DFT results

At the SevenNet-l3i5 (machine-learned potential) level, Nb2CN [Pmmm] (P4/mmm order) shows a V/N of 11 A^3/atom.
At the GGA-PBEsol level, PbCdCs2Br6 [P4/mmm, no. 123] ((100) plane strained biaxially by +1.5%) shows a V/N of 38 A^3/atom.
At the GGA-PBEsol level, Ti4C3N [R-3m, no. 166] shows a V/N of 10 A^3/atom.
At the GGA-PBE level, ordered In0.5Al0.5N [P3m1, no. 156] (P = 6 GPa) shows a V/N of 13 A^3/atom.